Mg₃Zr₂O₇ (space group #63) was studied in r2SCAN with the gap of HSE06, with independent particles, where its max. principal optical refractive index extrapolated to zero photon energy equals 1.93 and its Wemple–DiDomenico oscillator energy equals 9.4 eV.